Calculated properties

Formula	Space group	System	Theory	Remark	Result
ordered Hf0.5Zr0.5Cl4	P2	-	DFT (LDA)	doubtful	hole conductivity effective mass (directional harmonic mean) 1.919 mₑ
ordered W0.75Mo0.25O3	I4mm	uniaxial ε_[001] = +1.6%, ε⊥ = 0	MS2	doubtful	hole conductivity effective mass (directional harmonic mean) 1.640 mₑ
Ge2Bi2STe4	Cm	-	DFT-PBEsol	doubtful: the gap is so narrow that the bands may be inverted	hole conductivity effective mass (directional harmonic mean) 0.153 mₑ
ordered Ga0.4Al0.6As	R3m	-	DFT-r2SCAN	-	hole conductivity effective mass (directional harmonic mean) 0.198 mₑ
Sr2BN2Br	R-3m	-3% biaxial (0001) strain at constant perpendicular cell length	revPBE+D3(BJ)	doubtful	hole conductivity effective mass (directional harmonic mean) 3.008 mₑ
BaSrTiPbO6	Pmm2	-	PBE+rVV10L	doubtful	hole conductivity effective mass (directional harmonic mean) 1.209 mₑ
gamma-Bi2Sn2O7	-	under uniaxial strain of +2% in the [001] direction	DFT-PBE	-	hole conductivity effective mass (directional harmonic mean) 3.436 mₑ; E_strain 3.265 meV atom⁻¹; longitudinal stress in uniaxial tension (+) or compression (−) 3.865 GPa
antiperovskite Na3OI	-	-	DFT-r2SCAN	-	hole conductivity effective mass (directional harmonic mean) 1.526 mₑ
Cu2ScAlO4	P2/m	-	mBJ	doubtful	hole conductivity effective mass (directional harmonic mean) 1.529 mₑ
TiSiC2	R3m	-	DFT-PBEsol	-	hole conductivity effective mass (directional harmonic mean) 1.395 mₑ; Hill shear modulus 64.39 GPa; E_VRH 173.5 GPa; C11 348.7 GPa; C12 112.9 GPa
Mg4HfSnO8	C2/m	-	DFT-PBEsol	doubtful	hole conductivity effective mass (directional harmonic mean) 2.094 mₑ
GaInO3	C2/m	-	vdW-DF-cx	doubtful	hole conductivity effective mass (directional harmonic mean) 0.526 mₑ
WMoS4	Pmma	at 2 GPa	GFN1-xTB (tight binding)	-	hole conductivity effective mass (directional harmonic mean) 0.754 mₑ
CrOBr	-	2D form, in-plane εxx = εyy = +1.5%	optB86b-vdW	-	hole conductivity effective mass (directional harmonic mean) 0.622 mₑ; largest single-site spin moment (m_max) 2.840 μB
LiAlTi2O6	Pmm2	at 9 GPa	DFT-PBE	doubtful	hole conductivity effective mass (directional harmonic mean) 1.436 mₑ
ordered Sn0.1Si0.4Ge0.5	I-4m2	biaxially strained by +1.5% in the (001) plane	GFN1-xTB (tight binding)	doubtful: the gap is so narrow that the bands may be inverted	hole conductivity effective mass (directional harmonic mean) 0.138 mₑ
Ga5AlN6	R3	-1% uniaxial strain along [0001]	DFT-r2SCAN	-	hole conductivity effective mass (directional harmonic mean) 0.502 mₑ; E_strain 1.310 meV atom⁻¹; longitudinal stress in uniaxial tension (+) or compression (−) -3.583 GPa
AlPb2TaO6	Pmm2	-	DFT-r2SCAN	-	hole conductivity effective mass (directional harmonic mean) 0.509 mₑ
double perovskite Ba2ScTaO6	Fm-3m	-	DFT-r2SCAN	-	hole conductivity effective mass (directional harmonic mean) 1.299 mₑ
AgCu2Br3	I-4m2	-	r²SCAN+D4	-	hole conductivity effective mass (directional harmonic mean) 0.616 mₑ
SnPSe3	P21/c	under uniaxial strain of -3% in the [100] direction	DFT (LDA)	-	hole conductivity effective mass (directional harmonic mean) 0.381 mₑ; E_strain 2.467 meV atom⁻¹; longitudinal stress in uniaxial tension (+) or compression (−) -1.106 GPa
Rb2SBr3I3	R3m	+1.5% [0001]/[1-100] shear strain	GLLB-SC	-	hole conductivity effective mass (directional harmonic mean) 0.926 mₑ
Ga7AlP3As5	Pm	biaxially strained by +1% in the (001) plane	DFT-PBEsol	-	hole conductivity effective mass (directional harmonic mean) 0.141 mₑ; E_strain 2.131 meV atom⁻¹; mean in-plane normal stress in the tension-positive convention 1.661 GPa
Ge3TiO8	Cmmm	-	AM05+U	doubtful: it relaxed to a cell whose proportions differ from the given one's by over 8%	hole conductivity effective mass (directional harmonic mean) 1.064 mₑ
Pb2SnTiO6	P21/c	-	DFT-PBEsol	-	hole conductivity effective mass (directional harmonic mean) 0.725 mₑ
SnPt2S6	P-31m	biaxially strained by +1% in the (0001) plane	PBE+D3(BJ)	-	hole conductivity effective mass (directional harmonic mean) 0.700 mₑ; E_strain 2.215 meV atom⁻¹; mean in-plane normal stress in the tension-positive convention 1.782 GPa
CdMnS2	Cm	-	PBE+U	-	hole conductivity effective mass (directional harmonic mean) 0.504 mₑ; largest single-site spin moment (m_max) 4.310 μB
NaFeSn2O6	C2/c	biaxially strained by -1.6% in the (001) plane	DFT-PBEsol	not the ground state	hole conductivity effective mass (directional harmonic mean) 1.867 mₑ; largest single-site spin moment (m_max) 3.976 μB; E_strain 2.273 meV atom⁻¹; mean in-plane normal stress in the tension-positive convention -1.456 GPa
Ca2AgInO4	P4/mmm	-	DFT-PBE	doubtful	hole conductivity effective mass (directional harmonic mean) 0.637 mₑ
InB7N8	Cmm2	at 2 GPa	GFN1-xTB (tight binding)	doubtful	hole conductivity effective mass (directional harmonic mean) 0.780 mₑ
CsCdF2I	Pmmm	-	DFT-PBE	-	hole conductivity effective mass (directional harmonic mean) 0.728 mₑ
half-Heusler ScNiSb	-	-	mBJ	doubtful: the gap is so narrow that the bands may be inverted	hole conductivity effective mass (directional harmonic mean) 0.335 mₑ